DFT results

cubic (SF3)(BF4) [P23, #195], element: S | the Bethe-Salpeter equation for an X-ray absorption spectrum (on r²SCAN's bands) | X-ray absorption cross section at the first maximum of the sulfur K edge from the Bethe–Salpeter equation: 1.46 Mb
trigonal SiS2F12 [P-3, #147] | the Bethe-Salpeter equation for an X-ray absorption spectrum (on r²SCAN's bands) | X-ray absorption cross section at the first maximum of the sulfur K edge from the Bethe–Salpeter equation: 1.54 Mb
rhombohedral S [R-3, #148] | the Bethe-Salpeter equation for an X-ray absorption spectrum (on r²SCAN's bands) | X-ray absorption cross section at the first maximum of the sulfur K edge from the Bethe–Salpeter equation: 0.65 Mb